First-principles data

1. reduced-density amorphous InGaZnO4 (ρ = 5.24 g cm⁻³), Ga atom (bonded to 5 O; 3.62 Å from the defect) at an O vacancy holding one H (charge -1; as H on metal; the missing O was bonded to 1 Ga and 2 Zn; nearest metals Zn at 1.6 Å, Ga at 1.7 Å, Zn at 2.1 Å, Zn at 2.8 Å and Zn at 3.7 Å): LAK on r2SCAN geometries (remark: such values missed their lab check; a learned potential made the glass; it may ionize in a larger cell; metals trap two of the electrons, and in HSE06 such forms are almost never as stable as charge +1) quadrupole coupling C_Q of ⁷¹Ga -10.3 MHz